First-principles data

Nb2CrMn3Co6 (No. 12) | GGA-PBEsol | mean distance between the Co site and its first-shell neighbors: 2.644 Å
Co2InBi2 (No. 11) | GGA-PBEsol | mean distance between the Co site and its first-shell neighbors: 2.717 Å
Co2NiCu2Al5 (Cm) | r²SCAN | mean distance between the Co site and its first-shell neighbors: 2.517 Å
La4Co4AlGa (No. 5) | GGA-PBEsol | mean distance between the Co site and its first-shell neighbors: 2.741 Å